First-principles data

| Compound | Symmetry | Case | Functional | ΔE_ads(OH) at the HSE06-D4 level [eV] |
|---|---|---|---|---|
| ilmenite-type ZnTiO3 | R-3 | (0001) surface | the study of adsorption in HSE06+D4 (starting from r²SCAN's structures) | 2.28 |
| O5SiTm2 (100) | P2_1/c, #14 | - | the study of adsorption in HSE06+D4 (starting from r²SCAN's structures) | 1.94 |